| compound | system | functional | smallest Co-Si spacing around the Co solute [Å] | QTAIM charge of the Co solute [e] | Voronoi volume of the Co solute [Å^3] |
|---|---|---|---|---|---|
| Co on a Ni site at the Σ5 (310)[001] symmetric tilt grain boundary of CaF2-type NiSi2 | lowest-energy site, one solute atom per 0.92 nm² | r²SCAN | 2.27 | -1.02 | 10.7 |